Computed values

At the PBEsol level, TiNb2Pt [Ama2] shows a DOS near E<sub>F</sub> (about ±0.2 eV) of 0.700 states/eV per atom, a Hill shear modulus of 99.93 GPa, an aggregate Young's modulus Y (VRH) of 258.8 GPa, a VRH Poisson's ratio of 0.295, a polycrystalline longitudinal sound velocity of 5.629 km s⁻¹ and an isotropic aggregate V<sub>S</sub> of 3.036 km s⁻¹.
According to r²SCAN, ZrPtNiGa [P-6m2] has a phonon-limited basal-plane resistivity at 300 K of 23.56 μΩ cm, a 300 K lattice-scattering resistivity along c of 50.38 μΩ cm, a λ of 0.442 and a mean free path of electrons at 300 K of 5.081 nm.
At the PBEsol level, LaAgMgAl<sub>4</sub> [P4/mmm] shows a cell volume per atom of 21 A^3/atom.
According to r²SCAN, PtAu<sub>4</sub> [I4/m] (+1.5% (100) biaxial strain, out-of-plane dimension fixed) has a lowest zone-center optical phonon frequency (negative if imaginary) of 65.80 cm-1.
According to HSE06, Al5P3As2 [Cm] has a calculated direct band gap of 2.439 eV and a reciprocal of the direction-averaged inverse hole effective mass of 0.341 m0.
At the MGGAC level, HfPb<sub>2</sub>GeO<sub>8</sub> [Cmm2] shows a reciprocal of the direction-averaged inverse hole effective mass of 1.839 m0.
According to PET-OMAD-S+D3(BJ) (machine-learned potential), CaZn<sub>2</sub>PBr<sub>3</sub> [Pm] (remark: without LO-TO splitting) has a highest optical phonon frequency at Γ of 375 cm-1.
According to HISS+SOC, L12 TiPt<sub>3</sub> [Pm-3m] (at 12 GPa) has a lowest zone-center optical phonon frequency (negative if imaginary) of 120.5 cm-1.
At the r²SCAN level, CsRbH<sub>4</sub>P<sub>2</sub> [Pm] shows a formation enthalpy of -0.4 eV/atom.
According to PBEsol, CsSnH [P2<sub>1</sub>/m] has a calculated band-gap energy of 0.5 eV.
When PbS (phase not stated) at ambient pressure is measured, the band gap is 0.4 eV (195 K). According to HSE06, PbS [P2<sub>1</sub>/m] (at 6 GPa) has a calculated band-gap energy of 0.8 eV.
According to CAM-B3LYP, RbScO<sub>2</sub> [P6<sub>3</sub>/mmc] (ε_[1-100] = -2%, uniaxial) has a calculated band-gap energy of 8.1 eV.
According to LAK, B<sub>4</sub>AlSb<sub>3</sub>As<sub>2</sub> [Imm2] has a DOS near E<sub>F</sub> (about ±0.2 eV) of 0.057 states/eV per atom.
According to PET-OMat-S (machine-learned potential), ZrTiRuN<sub>3</sub> [P312] has a Hill shear modulus of 112.0 GPa, an aggregate Young's modulus Y (VRH) of 292.5 GPa, a C<sub>11</sub> of 347.8 GPa, a C<sub>12</sub> of 152.6 GPa, a C<sub>13</sub> of 201.5 GPa and a C<sub>33</sub> of 506.0 GPa.
According to HSE06, Ga<sub>3</sub>AlPAs<sub>3</sub> [Amm2] (+1.5% (001) biaxial strain) has a maximum distance from Ga to its first-shell neighbors of 2.478 Å and an out-of-plane strain ε<sub>⊥</sub> for the (001) orientation of -1.331 %.
According to PBEsol, AlInNb2O8 [P2] (remark: doubtful) has a reciprocal of the direction-averaged inverse hole effective mass of 1.784 m0.
According to PET-OMAD-S (machine-learned potential), InAl3Sb4 [Cm] has a cell volume per atom of 30 A^3/atom.
At the PBEsol level, IrInS [Pmn2<sub>1</sub>] shows a reciprocal of the direction-averaged inverse hole effective mass of 0.578 m0, a Hill shear modulus of 71.65 GPa, an aggregate Young's modulus Y (VRH) of 182.3 GPa, a VRH Poisson's ratio of 0.272 and a polycrystalline longitudinal sound velocity of 4.679 km s⁻¹.
At the PBEsol level, Ca<sub>2</sub>CdO<sub>3</sub> [Immm] shows a conduction-band effective mass of 0.40 m0.
At the N12 level, ScY<sub>2</sub>P [R-3m] shows a DOS near E<sub>F</sub> (about ±0.2 eV) of 1.494 states/eV per atom and a mean Fermi speed of 1.843 10⁵ m/s.
At the optB88-vdW level, In4Al3P6Sb [Cm] shows a conduction-band effective mass of 0.11 m0.
At the PBEsol level, CsAgCaH<sub>4</sub> [I4mm] (remark: doubtful) shows a conduction-band effective mass of 1.85 m0.
According to RPA@r²SCAN, CdHgS<sub>2</sub> [P-4m2] has a mixing energy relative to CdS and HgS in the F-43m structure of -1.305 meV/atom.
According to r²SCAN, Sc<sub>2</sub>Ag<sub>3</sub> [I4/mmm] (at 2.5 GPa) has a DOS near E<sub>F</sub> (about ±0.2 eV) of 0.607 states/eV per atom.
According to r²SCAN0, SiSn [Pmma] (at 4 GPa) has a calculated direct band gap of 1.069 eV.
Experiment gives BeO (bromellite, P63mc) at ambient pressure a highest zone-centre phonon of 1097 cm⁻¹ (Raman). At the r²SCAN level, BeO [P6<sub>3</sub>/m] (at 6 GPa) (remark: without LO-TO splitting) shows a highest optical phonon frequency at Γ of 1096 cm-1.
At the SOGGA11 level, SrV<sub>2</sub>PdS<sub>8</sub> [P-3] (remark: doubtful: it includes the strain energy of another functional's geometry) shows a formation enthalpy of -0.4 eV/atom.
According to MACE-MPA-0 (machine-learned potential), Li<sub>2</sub>O [Fm-3m] has a lowest zone-center optical phonon frequency (negative if imaginary) of 347.8 cm-1.
In the lab, HfSiO4 (amorphous) shows a band gap of 6.0 eV. At the r²SCAN level, HfSiO<sub>4</sub> [I4<sub>1</sub>/amd] shows a calculated band-gap energy of 6.0 eV.
At the PBEsol+DMFT level, Si<sub>3</sub>MoRu<sub>2</sub> [P4/mmm] shows a largest lasting magnetic moment of any d shell in the paramagnetic regime of 0.197 μ_B, a highest instantaneous on-site magnetic moment of the d electrons of 1.737 μ_B and a quasiparticle mass enhancement 1/Z of 1.126.
At the PET-OMAD-S (machine-learned potential) level, Tl<sub>2</sub>Ga<sub>2</sub>AlSb<sub>5</sub> [R3m] shows a lowest zone-center optical phonon frequency (negative if imaginary) of 18.97 cm-1.
According to PBEsol, Ca<sub>2</sub>SnPtO<sub>6</sub> [C2/m] has a cell volume per atom of 12 A^3/atom.